DFT results

* CH3CCH* on Al-terminated θ-CuAl2(001): detailed balance with unit sticking on r²SCAN+rVV10//rev-vdW-DF2 (remark: the same calculation in rev-vdW-DF2 missed its lab check on binding energies) log10 k_des (s⁻¹) at 200 °C -8.5, log10 k_des (s⁻¹) at 300 °C -4.0, log10 k_des (s⁻¹) at 400 °C -1.0
* cyclic CH2CH2CH2CH2CHCH adsorbed on the Ru(10-11) surface: detailed balance with unit sticking on rev-vdW-DF2 (remark: this method missed its lab check on binding energies) log10 k_des (s⁻¹) at 200 °C -1.1, log10 k_des (s⁻¹) at 300 °C 2.1, log10 k_des (s⁻¹) at 400 °C 4.3